formula & space group & system & functional & result \\
\hline
TiWS$_{3}$Se & R3m & - & r²SCAN+D3(BJ) & mass density 5.914 g cm⁻³; mean nearest-neighbour (NN) spacing 2.436 Å; lattice parameter a 3.279 Å; lattice parameter c 36.81 Å; mean bond length between the W site and its 6 nearest neighbours 2.474 Å \\
WRu$_{3}$ & Imm2 & -1.5% uniaxial strain along [001] & r2SCAN meta-GGA & atomic volume 14.0 A^3/atom \\
BaAg$_{2}$SiS$_{3}$Se & Cmc2$_{1}$ & - & vdW-DF-C09 & directionally averaged hole effective mass (harmonic mean) 0.490 m_0 \\
CV$_{2}$ & P$\bar{3}$m1 & -1% biaxial strain in the (11-20) plane & HSE06 hybrid DFT & Fermi-surface average of v$_{F}$ 2.874 10⁵ m/s; strain energy 3.225 meV/atom; direction-averaged in-plane stress σ$_{ip}$ (positive for tension) -5.033 GPa \\
PbSnS$_{2}$ & Amm2 & +1% biaxial strain in the (001) plane & r2SCAN meta-GGA & average electron effective mass 0.22 m_0 \\
SnCu$_{2}$SbBi$_{2}$ & Cm & - & rev-vdW-DF2 & computed bandgap 0.00 eV \\
ordered Pd$_{4}$Te$_{0.5}$S$_{0.5}$ & P$\bar{4}$ & - & DFT (PBEsol) & electronic density of states near the Fermi level (within about 0.2 eV) 0.465 states/eV per atom \\
Np$_{2}$Rh$_{2}$Sn & P4/mbm & - & DFT (PBEsol) & mass density 13.37 g cm⁻³; mean nearest-neighbour (NN) spacing 2.766 Å; lattice parameter a 7.436 Å; lattice parameter c 3.589 Å; mean bond length between the Sn site and its 4 nearest neighbours 2.878 Å \\